Computed values

An In atom (bonded to 5 O at 2.10 to 2.30 Å) in InGaZnO<sub>4</sub> in a low-density amorphous state at 5.53 g/cm³ (no defects, quench #7) was studied in r2SCAN with semicore states (remark: such values missed their lab check, which had only other elements; a learned potential made the glass), where its ¹¹⁵In C_Q equals 151 MHz.